First-principles data

amorphous InGaZnO4 (a-InGaZnO4), O atom (of a hydroxyl; neighbours Ga at 1.89 Å (which has 4 O), Ga at 1.89 Å (4 O); H at 1.005 Å; 1.0 Å from the defect) at interstitial H (charge +1; as a hydroxyl; nearest metals Ga at 2.4 Å, Zn at 2.6 Å, Ga at 2.6 Å, Ga at 3.1 Å and Zn at 3.1 Å), broadening = 1 eV, energy calibrated to expt. ZnO peak by LAK with a full core hole on r2SCAN geometries (remark: such values missed their lab check; a learned potential made the glass) → oxygen K-edge XAS onset (0.25 Mb cross-section threshold) 534.37 eV, centre of gravity of the oxygen K-edge X-ray absorption spectrum over 528–548 eV 539.72 eV, O K-edge XAS peak position (1st of 3 peaks) 536.4 eV, O K-edge XAS peak position (peak 2 of 3) 539.5 eV, position of the 3rd of 3 oxygen K-edge X-ray absorption peaks 545.2 eV
amorphous InGaZnO_x (In/Ga/Zn molar ratio 5/1/6), O atom (neighbours Ga at 1.85 Å (which has 4 O), Zn at 1.94 Å (4 O), Zn at 1.99 Å (5 O)), melt-quench model no. 2, without defects, 1 eV smearing, energy calibration from the experimental ZnO peak position by r2SCAN with half a core hole (remark: such values missed their lab check; a learned potential made the glass) → oxygen K-edge XAS onset (0.25 Mb cross-section threshold) 532.32 eV, centre of gravity of the oxygen K-edge X-ray absorption spectrum over 528–548 eV 538.62 eV, O K-edge XAS peak position (1st of 2 peaks) 535.0 eV, O K-edge XAS peak position (peak 2 of 2) 539.1 eV
amorphous InGaZnO_x (In/Ga/Zn molar ratio 1/3/6), O atom (neighbours Ga at 1.85 Å (which has 3 O), Zn at 1.99 Å (4 O), In at 2.17 Å (5 O); 2.41 Å from the defect) at an O vacancy (charge 0; the missing O was bonded to 1 In, 2 Ga and 1 Zn; nearest metals Ga at 1.7 Å, Ga at 1.7 Å, Zn at 1.8 Å, In at 2.7 Å and Ga at 3.2 Å), broadening = 1 eV, energy calibrated to expt. ZnO peak by r2SCAN with a full core hole (remark: such values missed their lab check; a learned potential made the glass) → oxygen K-edge XAS onset (0.25 Mb cross-section threshold) 531.41 eV, centre of gravity of the oxygen K-edge X-ray absorption spectrum over 528–548 eV 538.53 eV, O K-edge XAS peak position (1st of 3 peaks) 532.3 eV, O K-edge XAS peak position (peak 2 of 3) 534.7 eV, position of the 3rd of 3 oxygen K-edge X-ray absorption peaks 540.9 eV
amorphous InGaZnO_x (In/Ga/Zn molar ratio 4/1/1), O atom (of a hydroxyl; neighbours Zn at 2.05 Å (which has 4 O), In at 2.16 Å (6 O), In at 2.16 Å (6 O); H at 1.015 Å; 1.01 Å from the defect) at interstitial H (charge +1; as a hydroxyl; nearest metals Zn at 2.2 Å, Zn at 2.3 Å, In at 2.7 Å, In at 2.7 Å and In at 2.8 Å), broadening = 1 eV, energy calibrated to expt. ZnO peak by LAK with a full core hole on r2SCAN geometries (remark: such values missed their lab check; a learned potential made the glass; includes a lasting rearrangement of the glass) → oxygen K-edge XAS onset (0.25 Mb cross-section threshold) 533.41 eV, centre of gravity of the oxygen K-edge X-ray absorption spectrum over 528–548 eV 539.81 eV, O K-edge XAS peak position (1st of 2 peaks) 538.0 eV, O K-edge XAS peak position (peak 2 of 2) 540.3 eV
amorphous oxide of In and Zn in the atomic ratio 1:3, O atom (neighbours Zn at 2.02 Å (which has 4 O), Zn at 2.04 Å (4 O), Zn at 2.05 Å (4 O), In at 2.20 Å (5 O); 2.07 Å from the defect) at an O vacancy (charge +2; the missing O was bonded to 1 In and 3 Zn; nearest metals Zn at 1.9 Å, In at 2.6 Å, Zn at 2.7 Å, Zn at 2.7 Å and Zn at 3.1 Å), broadening = 1 eV, energy calibrated to expt. ZnO peak by r2SCAN with half a core hole (remark: such values missed their lab check; a learned potential made the glass) → oxygen K-edge XAS onset (0.25 Mb cross-section threshold) 531.31 eV, centre of gravity of the oxygen K-edge X-ray absorption spectrum over 528–548 eV 538.38 eV, O K-edge XAS peak position (1st of 3 peaks) 533.6 eV, O K-edge XAS peak position (peak 2 of 3) 536.6 eV, position of the 3rd of 3 oxygen K-edge X-ray absorption peaks 543.4 eV
amorphous InGaZnO_x (In/Ga/Zn molar ratio 1/1/2), O atom (neighbours Zn at 1.94 Å (which has 4 O), Zn at 1.94 Å (4 O), Zn at 2.00 Å (4 O), In at 2.25 Å (5 O)), melt-quench model no. 1, without defects, 1 eV smearing, energy calibration from the experimental ZnO peak position by r2SCAN with half a core hole (remark: such values missed their lab check; a learned potential made the glass) → oxygen K-edge XAS onset (0.25 Mb cross-section threshold) 531.73 eV, centre of gravity of the oxygen K-edge X-ray absorption spectrum over 528–548 eV 539.00 eV, O K-edge XAS peak position (1st of 5 peaks) 534.3 eV, O K-edge XAS peak position (peak 2 of 5) 536.6 eV, position of the 3rd of 5 oxygen K-edge X-ray absorption peaks 538.6 eV, O K-edge XAS peak position (4th of 5 peaks) 544.1 eV
amorphous InGaZnO_x (In/Ga/Zn molar ratio 1/3/2), O atom (neighbours Ga at 1.91 Å (which has 5 O), Zn at 1.94 Å (4 O), Zn at 2.07 Å (4 O), Zn at 2.22 Å (4 O); 3.93 Å from the defect) at an O vacancy (charge 0; the missing O was bonded to 3 In and 1 Ga; nearest metals Ga at 1.7 Å, In at 2.2 Å, In at 2.5 Å, In at 2.6 Å and Zn at 3.1 Å), broadening = 1 eV, energy calibrated to expt. ZnO peak by LAK with a full core hole on r2SCAN geometries (remark: such values missed their lab check; a learned potential made the glass) → oxygen K-edge XAS onset (0.25 Mb cross-section threshold) 532.28 eV, centre of gravity of the oxygen K-edge X-ray absorption spectrum over 528–548 eV 538.50 eV, O K-edge XAS peak position (1st of 2 peaks) 534.6 eV, O K-edge XAS peak position (peak 2 of 2) 544.1 eV
amorphous InGaZnO_x (In/Ga/Zn molar ratio 10/1/1), O atom (neighbours In at 2.11 Å (which has 5 O), In at 2.23 Å (4 O), In at 2.25 Å (5 O), In at 2.34 Å (5 O); 2.09 Å from the defect) at an O vacancy (charge +2; the missing O was bonded to 4 In; nearest metals In at 2.1 Å, In at 2.3 Å, In at 2.7 Å, In at 2.9 Å and In at 3.2 Å), broadening = 1 eV, energy calibrated to expt. ZnO peak by r2SCAN with half a core hole (remark: such values missed their lab check; a learned potential made the glass) → oxygen K-edge XAS onset (0.25 Mb cross-section threshold) 531.23 eV, centre of gravity of the oxygen K-edge X-ray absorption spectrum over 528–548 eV 538.16 eV, O K-edge XAS peak position (1st of 3 peaks) 533.0 eV, O K-edge XAS peak position (peak 2 of 3) 536.3 eV, position of the 3rd of 3 oxygen K-edge X-ray absorption peaks 538.0 eV
amorphous InGaZnO_x (In/Ga/Zn molar ratio 5/1/3), O atom (neighbours In at 2.10 Å (which has 5 O), In at 2.12 Å (6 O), Zn at 2.13 Å (5 O), In at 2.14 Å (6 O)), melt-quench model no. 4, without defects, 1 eV smearing, energy calibration from the experimental ZnO peak position by r2SCAN with half a core hole (remark: such values missed their lab check; a learned potential made the glass) → oxygen K-edge XAS onset (0.25 Mb cross-section threshold) 531.39 eV, centre of gravity of the oxygen K-edge X-ray absorption spectrum over 528–548 eV 538.43 eV, O K-edge XAS peak position (1st of 2 peaks) 534.0 eV, O K-edge XAS peak position (peak 2 of 2) 539.9 eV
amorphous In2O3, mean spectrum of 8 random O atoms, defect-free, quenched sample 1, 1 eV broadening, energy scale calibrated to ZnO's measured peak by r2SCAN with half a core hole (remark: such values missed their lab check; a learned potential made the glass) → oxygen K-edge XAS onset (0.25 Mb cross-section threshold) 531.47 eV, centre of gravity of the oxygen K-edge X-ray absorption spectrum over 528–548 eV 538.25 eV, O K-edge XAS peak position (1st of 2 peaks) 533.5 eV, O K-edge XAS peak position (peak 2 of 2) 538.2 eV
amorphous oxide of In and Zn in the atomic ratio 1:1, O atom (neighbours In at 2.01 Å (which has 5 O), Zn at 2.08 Å (4 O), In at 2.12 Å (6 O), In at 2.38 Å (6 O)), melt-quench model no. 2, without defects, 1 eV smearing, energy calibration from the experimental ZnO peak position by r2SCAN with half a core hole (remark: such values missed their lab check; a learned potential made the glass) → oxygen K-edge XAS onset (0.25 Mb cross-section threshold) 531.07 eV, centre of gravity of the oxygen K-edge X-ray absorption spectrum over 528–548 eV 538.57 eV, O K-edge XAS peak position (1st of 4 peaks) 533.1 eV, O K-edge XAS peak position (peak 2 of 4) 538.2 eV, position of the 3rd of 4 oxygen K-edge X-ray absorption peaks 540.2 eV, O K-edge XAS peak position (4th of 4 peaks) 547.2 eV
amorphous In-Ga-Zn oxide (In:Ga:Zn = 1:1:4), O atom (neighbours Ga at 1.89 Å (which has 4 O), Zn at 1.96 Å (4 O), Zn at 2.04 Å (4 O), Zn at 2.09 Å (5 O); 2.46 Å from the defect) at an O vacancy (charge +2; the missing O was bonded to 1 In and 3 Zn; nearest metals Zn at 2.0 Å, Zn at 2.3 Å, In at 2.4 Å, Zn at 2.6 Å and Zn at 3.3 Å), 1 eV broadening, energy scale calibrated to ZnO's measured peak by r2SCAN with a full core hole (remark: such values missed their lab check; a learned potential made the glass) → oxygen K-edge XAS onset (0.25 Mb cross-section threshold) 532.34 eV, centre of gravity of the oxygen K-edge X-ray absorption spectrum over 528–548 eV 538.50 eV, O K-edge XAS peak position (1st of 2 peaks) 535.5 eV, O K-edge XAS peak position (peak 2 of 2) 543.3 eV
amorphous In-Ga oxide (In:Ga = 3:1), O atom (of a hydroxyl; neighbours Ga at 1.91 Å (which has 4 O), In at 2.22 Å (6 O), In at 2.27 Å (6 O); H at 0.994 Å; 0.99 Å from the defect) at interstitial H (charge +1; as a hydroxyl; nearest metals Ga at 2.3 Å, In at 2.6 Å, In at 2.8 Å, In at 3.0 Å and In at 3.0 Å), 1 eV broadening, energy scale calibrated to ZnO's measured peak by r2SCAN with half a core hole (remark: such values missed their lab check; a learned potential made the glass) → oxygen K-edge XAS onset (0.25 Mb cross-section threshold) 533.79 eV, centre of gravity of the oxygen K-edge X-ray absorption spectrum over 528–548 eV 540.51 eV, O K-edge NEXAFS peak energy (sole peak) 540.2 eV
amorphous oxide of In and Ga in the atomic ratio 1:1, O atom (neighbours Ga at 1.88 Å (which has 3 O), In at 2.12 Å (6 O), In at 2.17 Å (6 O); 3.1 Å from the defect) at an O vacancy (charge 0; the missing O was bonded to 1 In and 2 Ga; nearest metals Ga at 1.5 Å, Ga at 1.6 Å, In at 2.3 Å, In at 3.5 Å and Ga at 3.6 Å), broadening = 1 eV, energy calibrated to expt. ZnO peak by r2SCAN with a full core hole (remark: such values missed their lab check; a learned potential made the glass; includes a lasting rearrangement of the glass) → oxygen K-edge XAS onset (0.25 Mb cross-section threshold) 531.68 eV, centre of gravity of the oxygen K-edge X-ray absorption spectrum over 528–548 eV 538.12 eV, O K-edge XAS peak position (1st of 3 peaks) 533.5 eV, O K-edge XAS peak position (peak 2 of 3) 536.3 eV, position of the 3rd of 3 oxygen K-edge X-ray absorption peaks 539.6 eV
amorphous InGaZnO_x (In/Ga/Zn molar ratio 2/1/1), O atom (neighbours Ga at 1.86 Å (which has 4 O), Ga at 1.87 Å (4 O), In at 2.12 Å (6 O)), melt-quench model no. 2, without defects, 1 eV smearing, energy calibration from the experimental ZnO peak position by r2SCAN with half a core hole (remark: such values missed their lab check; a learned potential made the glass) → oxygen K-edge XAS onset (0.25 Mb cross-section threshold) 532.45 eV, centre of gravity of the oxygen K-edge X-ray absorption spectrum over 528–548 eV 539.06 eV, O K-edge XAS peak position (1st of 2 peaks) 537.8 eV, O K-edge XAS peak position (peak 2 of 2) 544.1 eV
amorphous InGaZnO_x (In/Ga/Zn molar ratio 1/2/1), random O atom, defects: none by r2SCAN with a full core hole (remark: such values missed their lab check; a learned potential made the glass) → O K-edge XAS leading-edge position at a cross section of 0.25 Mb, averaged across 32 absorbing sites, with 1 eV broadening and energies calibrated to the measured ZnO peak 532.28 eV, lowest site-resolved O K-edge NEXAFS onset (32 sites, threshold of 0.25 Mb, spectra broadened by 1 eV and calibrated to the experimental peak of ZnO) 531.06 eV, 32-site maximum of the O K-shell photoabsorption threshold Eth (0.25 Mb crossing, 1 eV smearing, calibrated to the experimental ZnO peak position) 533.23 eV, SD (1σ) of the O K-edge XANES onset energy over 32 sites 0.53 eV, O K-edge absorption onset averaged over the 3 sites bonded to 2 Ga and 1 Zn (0.25 Mb threshold, 1 eV broadening, calibrated to the measured ZnO peak) 532.61 eV, O K-edge absorption onset averaged over the 4 sites bonded to 2 In and 1 Ga (0.25 Mb threshold, 1 eV broadening, calibrated to the measured ZnO peak) 531.70 eV